{"formula": "Zr2PdSb3", "sg": "P-4m2", "case": "geometry optimized at the r²SCAN level", "xc": "HSE06", "product ρλ of resistivity and mean free path (constant mean free path, along a) [×10⁻¹⁶ Ω m²]": 14.8, "product ρλ of resistivity and mean free path (constant mean free path, along c) [×10⁻¹⁶ Ω m²]": 83.2, "product ρλ of resistivity and mean free path (constant mean free path, from the conductivity's mean over directions) [×10⁻¹⁶ Ω m²]": 20.4}
{"formula": "BaAu", "sg": "Pnma", "case": "crystal structure from r²SCAN, cell edges b, c, a in order of increasing length", "xc": "r2SCAN", "product ρλ of resistivity and mean free path (constant mean free path, along a) [×10⁻¹⁶ Ω m²]": 29.4, "product ρλ of resistivity and mean free path (constant mean free path, along b) [×10⁻¹⁶ Ω m²]": 20.5, "product ρλ of resistivity and mean free path (constant mean free path, along c) [×10⁻¹⁶ Ω m²]": 29.2, "product ρλ of resistivity and mean free path (constant mean free path, from the conductivity's mean over directions) [×10⁻¹⁶ Ω m²]": 25.6}
{"formula": "Zr5AlSb3", "sg": "P63/mcm", "case": "geometry optimized at the r²SCAN level", "xc": "HSE06", "product ρλ of resistivity and mean free path (constant mean free path, along a) [×10⁻¹⁶ Ω m²]": 34.1, "product ρλ of resistivity and mean free path (constant mean free path, along c) [×10⁻¹⁶ Ω m²]": 30.4, "product ρλ of resistivity and mean free path (constant mean free path, from the conductivity's mean over directions) [×10⁻¹⁶ Ω m²]": 32.7}
{"formula": "Sc4Ir7Si6", "sg": "Im-3m", "case": "geometry optimized at the r²SCAN level", "xc": "r2SCAN", "product ρλ of resistivity and mean free path (constant mean free path) [×10⁻¹⁶ Ω m²]": 24.3}
{"formula": "Al4Ca", "sg": "I4/mmm", "xc": "RPBE", "remark": "not checked against measurements", "product ρλ of resistivity and mean free path (constant mean free path, along a) [×10⁻¹⁶ Ω m²]": 14.7, "product ρλ of resistivity and mean free path (constant mean free path, along c) [×10⁻¹⁶ Ω m²]": 37.7, "product ρλ of resistivity and mean free path (constant mean free path, averaged over directions) [×10⁻¹⁶ Ω m²]": 18.5}
{"formula": "α-Ca", "xc": "r²SCAN + spin-orbit coupling", "remark": "not checked against measurements", "product ρλ of resistivity and mean free path (constant mean free path) [×10⁻¹⁶ Ω m²]": 12.7}
{"formula": "BaPtSn3", "sg": "I4mm", "case": "geometry optimized at the r²SCAN level", "xc": "PBEsol", "product ρλ of resistivity and mean free path (constant mean free path, along a) [×10⁻¹⁶ Ω m²]": 19.2, "product ρλ of resistivity and mean free path (constant mean free path, along c) [×10⁻¹⁶ Ω m²]": 26.2, "product ρλ of resistivity and mean free path (constant mean free path, from the conductivity's mean over directions) [×10⁻¹⁶ Ω m²]": 21.1}
{"formula": "B2 YRh", "sg": "Pm-3m", "case": "geometry optimized at the r²SCAN level", "xc": "LAK", "product ρλ of resistivity and mean free path (constant mean free path) [×10⁻¹⁶ Ω m²]": 14.7}